Calculated properties

r²SCAN+rVV10 run on NaTl2AlF6(110) surface in No. 225, 8.8 Å thin film finished: surface energy per unit area = 0.5 J/m^2
DFT-LDA run on Mg2PdBi(110) surface in No. 123, 9.3 Å thin film (remark: doubtful: it includes the strain energy of another functional's geometry) finished: surface energy per unit area = 0.8 J/m^2
PET-OMat-S (machine-learned potential) run on La6RhSn2(10-10) surface in No. 189, 14.7 Å thin film finished: surface energy per unit area = 0.7 J/m^2
PET-OMat-S (machine-learned potential) run on LuPtSn(10-10) surface in No. 189, 12.8 Å thin film finished: surface energy per unit area = 1.2 J/m^2
r2SCAN meta-GGA run on Cd4HgSeTe4(010) surface in No. 8, 4.5 Å thin film finished: surface energy per unit area = 0.2 J/m^2
HSE06 hybrid DFT run on Pd3Au(100) surface in No. 139, 3.9 Å thin film (remark: doubtful: it includes the strain energy of another functional's geometry) finished: surface energy per unit area = 1.4 J/m^2
EAM (force field) run on ordered W0.75Mo0.25(100) surface in No. 139, 6.7 Å thin film finished: surface energy per unit area = 2.5 J/m^2
BEEF-vdW run on InAl2P2As(100) surface in No. 119, 6.0 Å thin film (remark: doubtful: it includes the strain energy of another functional's geometry) finished: surface energy per unit area = 0.9 J/m^2